{"formula": "a single Mo adatom on Mo(110) with Pb in a quarter of its top layer", "xc": "DFT (PBEsol)", "remark": "the same calculation in r2SCAN+rVV10 missed its lab check on metal adatoms; the adatom is metastable, as it's lower once it enters or rearranges the surface; the added element's arrangement is assumed", "adsorption energy relative to the free atom (negative = bound) [eV]": -5.158}
{"formula": "isolated H adatom on Cu(111)", "xc": "DFT (PBEsol)", "remark": "not checked against measurements", "adsorption energy relative to the free atom (negative = bound) [eV]": -2.694}
{"formula": "lone W adatom on W(110) capped with one pseudomorphic Ag monolayer", "xc": "RPBE", "remark": "the same calculation in r2SCAN+rVV10 missed its lab check on metal adatoms; the clean slab's structure differs between functionals; the added element's arrangement is assumed", "adsorption energy relative to the free atom (negative = bound) [eV]": -2.333}